DFT results

Formula, Symmetry, System, Method, Remark, Result, experiment
orthorhombic Rh2AlFeO6, "Pmma, #51", -, r²SCAN+U, -, E(lowest collinear) − E(spin spiral) 0.0 meV per magnetic atom; fraction of the spin-twist energy cost canceled by competing exchange interactions 20 %; angular deviation δθ from collinearity for the nearest twisted spin pair in the magnetic spiral 0.00 deg; spin rotation per unit length along the spiral propagation direction 0 ° per nm, -
hexagonal W4HfC5(10-12) slab, "P6_3/mmc, #194", -, r2SCAN, -, specific surface energy 3.24 J/m2, -
monoclinic IrYLaO5, "Cm, #8", -, r2SCAN, -, formation energy from the elements -2.62 eV per atom, -
Sc2Cr3Ge4, Pnma, -, PBEsol, -, crystal density 6.77 g/cm^3; E_compound − E_competing phases 23 meV per atom; density of states at the Fermi level 0.47 per eV per atom, -
monoclinic InYBa3Sb4, "C2, #5", -, r2SCAN, -, formation energy from the elements -1.11 eV per atom, -
hexagonal TiZr3N5, "P6_3/mmc, #194", -, r2SCAN, -, magnetic moment 0.00 μ_B/atom, -
monoclinic Sn2InCo, "P2_1/m, #11", -, r2SCAN, the magnetic order is undecided, highest magnetic moment on any atom 1.14 Bohr magnetons; net magnetization 0.12 T; absolute spin polarisation at the Fermi level 11 %; energy by which FM order is favored over the best competing order 2 meV per magnetic atom, -
triclinic GaScSiO5, "P-1, #2", -, r2SCAN, -, crystal density 4.11 g/cm^3; E_compound − E_competing phases 64 meV per atom; cohesive energy of the solid 6.17 eV per atom, -
orthorhombic Au2CaSrAs2, "Pnnm, #58", -, r²SCAN+rVV10, -, shear modulus 36 GPa; E 92 GPa, -
orthorhombic ScMgCeN3, "Imm2, #44", -, HSE06, -, computed band-gap energy 1.79 eV, -
orthorhombic SrBr2, "Pnma, #62", -, HSE06, -, computed band-gap energy 5.64 eV, -
C14 Laves phase Fe2Nb, "P6_3/mmc, #194", -, r²SCAN+rVV10, -, formation energy from the elements -0.03 eV per atom, formation enthalpy = -61.4 kJ/mol (C14)
monoclinic SnAlInO4, "P2_1/m, #11", -, r²SCAN+rVV10, -, crystal density 5.93 g/cm^3; E_compound − E_competing phases 60 meV per atom; cohesive energy of the solid 5.28 eV per atom, -
hexagonal AlMn3Hf2, "P6_3/mmc, #194", -, PBEsol, -, bulk elastic modulus 189 GPa, -
Li2FeO3, C2/m, -, r²SCANh, -, highest magnetic moment on any atom 3.11 Bohr magnetons; net magnetization 0.00 T; energy by which FM order is favored over the best competing order -70 meV per magnetic atom, -
orthorhombic ScGe2, "Cmcm, #63", no spin, r2SCAN, -, mean atomic volume 18.4 Å3/atom, -